According to DFT-PBEsol, PbN3Cl [P21/m] has a minimum optical phonon frequency ω_min at the Γ point (imaginary modes negative) of 33.42 cm-1, a mean clamped-ion dielectric constant of 5.478 and a static refractive index n(0) averaged over directions of 2.341.
According to DFT-r2SCAN, Co2Al3Si [Pn-3m] has a calculated band gap of 0.00 eV.
At the MACE-MPA-0 (machine-learned potential) level, YGaGe2 [P4/mmm] shows a bulk modulus of 71 GPa.
According to mBEEF, Ta2W [I4/mmm] has a mean density of states in a window of roughly ±0.2 eV centred on EF of 0.878 states/eV per atom and a Fermi velocity averaged over the Fermi surface of 5.637 10⁵ m/s.
According to AFQMC, Al2TeS [C2/m] has a crystal binding energy relative to isolated atoms of 3.874 eV per atom.
At the DFT-PBEsol level, KCdI2Br [P4/mmm] shows a V/N of 37.4 Å^3/atom.
According to DFT-r2SCAN, CuGaW2O6 [R3] has a minimum optical phonon frequency ω_min at the Γ point (imaginary modes negative) of -231.1 cm-1.
According to PET-OMat-S (machine-learned potential), GaAl3P3Sb [Cm] (-3% axial strain in the [010] direction) has a V/N of 22.7 Å^3/atom.
According to GLLB-SC, SnSi3 [P-4m2] has a calculated band gap of 0.42 eV.
According to DFT-PBEsol, CdZrIrNi [F-43m] has a mean density of states in a window of roughly ±0.2 eV centred on EF of 0.628 states/eV per atom, a Fermi velocity averaged over the Fermi surface of 4.425 10⁵ m/s, a stiffness matrix element C11 of 172.5 GPa, a stiffness matrix element C12 of 181.5 GPa and a stiffness matrix element C44 of 78.13 GPa.
According to r2SCANh, Rb2HgSe [Fm-3m] (same cell size and shape as Cs2HgSe) has a calculated smallest direct gap of 2.596 eV.
According to DFT-PBEsol, Ba2SnPbO6 [C2/m] (-1% axial strain in the [100] direction) (remark: without LO-TO splitting) has a top zone-centre optical mode of 666 cm-1.